Calculated properties

lateral Bi transport along the coincidence interface of the (111) face of Cu with the Si-terminated (111) face of 3C-SiC (13:9 surface unit cells, twist angle 13.9°, in-plane strain in SiC of -1.4% and -1.4%) was studied in GGA-PBEsol (remark: the same calculation in r2SCAN missed its lab check; an idealized interface), where its vacancy-mediated migration barrier of substitutional Bi on Cu sites along [-101], as an Bi–vacancy pair equals 1.16 eV and its vacancy-mediated migration barrier of substitutional Bi on Cu sites along [1-21], as an Bi–vacancy pair equals 1.16 eV.